Calculated properties

YCuAl5 (P4/mmm); HSEsol; cell volume per atom: 17 Å³/atom